First-principles data

CoNiGeSi (space group Pmc21), (010) surface, 17.5 Å film
functional: vdW-DF2
density of states within about 0.2 eV of the Fermi energy: 0.356 states/eV per atom